Simulation summary

| compound | space group | theory | Fermi-level density of states [per eV per atom] |
|---|---|---|---|
| Au$_2$Ba$_2$Ge | C2/m, No. 12 | r2SCAN | 0.37 |